Calculated properties

SnS2 (tin disulfide) (#43) | r²SCAN with the gap of HSE06, with independent particles | film extinction coefficient at 633 nm: 0.00 | refractive index n of the film at 633 nm: 2.35
Mo4Ca7O19 (#12) | HSE06 | magnetization M: 0.00 μB per atom
MgCdGe2P4 (I-4), (105) surface | r²SCAN+rVV10 (remark: may be polar) | surface energy per unit area: 1.02 J/m²
MgPb2O5 (#63) | G0W0@r²SCAN | onset energy of fast electron-initiated impact ionization (G0W0): 7.01 eV | computed G₀W₀ QP energy gap taken as input to the ionization rates: 1.56 eV | onset energy of fast impact ionization for holes (G0W0): 3.3 eV | hot-electron lifetime 15 eV above the conduction band edge (G0W0): 1.84 fs